{"compound": "CsCl-type InRh", "method": "LDA (VWN)", "density of states within about 0.4 eV of the Fermi energy [states/eV per atom]": 0.517}
{"compound": "cubic Fr₂Se", "space_group": "Fm-3m", "system": "(110) facet, 11.9 Å thin film", "method": "PET-MAD-S 1.6 (machine-learned potential)", "specific surface energy [J m⁻²]": 0.14}
{"compound": "trigonal Al₅As₃InP₃", "space_group": "P3m1", "system": "Sn at the Al position (site 4 of 5), 20% Sn-doped", "method": "rMGGAC", "density of states within about 0.4 eV of the Fermi energy [states/eV per atom]": 0.207}
{"compound": "trigonal PdTe₄Ti", "space_group": "P-3m1", "system": "neutral antisite Te on the Pd sublattice, calculated in a cell of 24 atoms", "method": "rev-vdW-DF2", "density of states within about 0.4 eV of the Fermi energy [states/eV per atom]": 0.563}
{"compound": "CaZnSn", "space_group": "Pnma", "system": "(001) surface, 15.9 Å film", "method": "HSEsol", "density of states within about 0.2 eV of the Fermi energy [states/eV per atom]": 0.175}
{"compound": "tetragonal CaCoSi", "space_group": "P4/nmm", "system": "(100) facet, 9.7 Å thin film", "method": "hybrid DFT (HSE06)", "computed band gap [eV]": 0.00}
{"compound": "rhombohedral Pd₄SnY₂", "space_group": "R-3m", "method": "WC", "density of states within about 0.2 eV of the Fermi energy [states/eV per atom]": 0.473}
{"compound": "triclinic BiO₆VZn₂", "space_group": "P-1", "system": "Ge at the Bi position, 1 of 4 replaced", "method": "DFT (r2SCAN)", "substitution energy E_sub [eV]": 0.86}
{"compound": "orthorhombic Al₃As₇GaIn₃", "space_group": "Imm2", "system": "neutral As vacancy (site 2 of 7), vs. pure elements, 28 atoms/cell", "method": "DFT (PBEsol)", "formation energy E_f [eV]": 3.46}
{"compound": "Mg3IrZn8", "space_group": "P3m1", "system": "Mn substituting for Mg (next to 4 Mg and 12 Zn), 1 in 9", "method": "DFT (r2SCAN)", "density of states within about 0.4 eV of the Fermi energy [states/eV per atom]": 0.239, "spin polarization P close to the Fermi level [%]": -14.85, "cell spin magnetic moment [Bohr magnetons]": 2.448, "largest atomic spin magnetic moment [Bohr magnetons]": 3.958}
{"compound": "SrZn3Sb3", "space_group": "R-3", "system": "neutral Zn interstitial, 28-atom cell", "method": "DFT (PBEsol)", "density of states within about 0.4 eV of the Fermi energy [states/eV per atom]": 0.231}
{"compound": "triclinic In₆MgZr₅", "space_group": "P-1", "system": "Sc at the Zr position (next to 8 In, 1 Mg and 3 Zr), 1 of 10 replaced", "method": "r2SCAN+SOC", "remark": "doubtful: it includes the strain energy of another functional's geometry", "substitution energy E_sub [eV]": -0.24}
{"compound": "AgIn3", "space_group": "P-6m2", "system": "(11-20) surface, 6.5 Å film", "method": "r2SCAN+D3(BJ)", "remark": "doubtful", "density of states within about 0.2 eV of the Fermi energy [states/eV per atom]": 0.337}
{"compound": "hexagonal Ir₃Zr₅", "space_group": "P6₃/mcm", "system": "Rh at the Ir position, 1 of 12 replaced", "method": "DFT (r2SCAN)", "unit-cell parameter a [Å]": 8.043, "unit-cell parameter c [Å]": 5.515, "avg. dopant–NN distance (11 neighbors) [Å]": 2.936, "change in average atomic volume [%]": -0.021}
{"compound": "Heusler alloy GeRu₂Ti", "system": "(110) facet, 8.5 Å thin film", "method": "DFT (PBEsol)", "workfunction [eV]": 4.44}
{"compound": "tetragonal FeGe₂RuSr", "space_group": "I-4m2", "system": "(100) facet, 6.1 Å thin film", "method": "DFT (r2SCAN)", "density of states within about 0.2 eV of the Fermi energy [states/eV per atom]": 0.540, "spin polarization P close to the Fermi level [%]": -11.73, "largest atomic spin magnetic moment [Bohr magnetons]": 2.982}